Formula & Space group & Functional & Lowest optical phonon at the zone centre (negative if imaginary) [cm⁻¹] \\
\hline
YCrB$_4$ & Cmmm, No. 65 & PET-OMat-S (machine-learned potential) & 198.9 \\
WCu$_7$ & I4/mmm, No. 139 & EAM (force field) & 86.62 \\